First-principles data

[r²SCAN with HSE06 band edges] La2Ni3/In2AsP (001) (remark: this method failed its lab check): φ_Bn = -0.29 eV, φ_Bp = 1.04 eV
[r²SCAN+rVV10 with HSE06 band edges] tetragonal NbTe4 (100) deposited on half-Heusler YPtSb (110) (remark: this method failed a lab check: a barrier's change between two metals on one substrate): φ_Bn = 0.90 eV, φ_Bp = -0.26 eV
[r²SCAN with HSE06 band edges] ScPd on AlGaN2(10-10) (remark: this method failed its lab check): φ_Bn = 1.13 eV, φ_Bp = 3.05 eV
[r²SCAN+rVV10 with HSE06 band edges] TaN (10-11) [P-6m2] deposited on rhombohedral MoS2 (0001) (remark: this method failed a lab check: a barrier's change between two metals on one substrate): φ_Bn = 0.65 eV, φ_Bp = 0.76 eV
[r²SCAN+rVV10 with HSE06 band edges] CrB-type NiB (010) deposited on antifluorite Na2Te (110) (remark: this method failed a lab check: a barrier's change between two metals on one substrate): φ_Bn = 0.72 eV, φ_Bp = 2.00 eV
[r²SCAN with HSE06 band edges] Ag/AlN (10-10) (remark: this method failed its lab check): φ_Bn = 2.98 eV, φ_Bp = 2.63 eV
[r²SCAN with HSE06 band edges] HfB2 on AlGaN2(0001) (remark: this method failed its lab check): φ_Bn = 1.98 eV, φ_Bp = 2.21 eV
[r²SCAN with HSE06 band edges] Mo2N/AlGaN2 (10-10) (remark: this method failed its lab check): φ_Bn = 2.02 eV, φ_Bp = 2.16 eV
[r²SCAN with HSE06 band edges] Fe5Si3 on Si(001): φ_Bn = 0.55 eV, φ_Bp = 0.57 eV
[r²SCAN with HSE06 band edges] CuZn/InGaP2 (001) (remark: this method failed its lab check): φ_Bn = 0.86 eV, φ_Bp = 0.87 eV
[r²SCAN+rVV10 with HSE06 band edges] tetragonal TiAl3 (112) deposited on cubic Cs2PbCl6 (100) (remark: this method failed a lab check: a barrier's change between two metals on one substrate): φ_Bn = 0.48 eV, φ_Bp = 1.94 eV
[r²SCAN with HSE06 band edges] Lu5Si3/Ge (001): φ_Bn = 0.25 eV, φ_Bp = 0.41 eV